Calculated properties

1 ML H(fcc)/Co(0001), MoF6 adsorbed, 0.84 nm² cell by r²SCAN+rVV10 (remark: crowded by its periodic images; the adsorbed molecule is an ion) -> shortest distance from the molecule's F to the surface's Co 3.11 Å, net Bader charge of the adsorbed molecule -0.41 e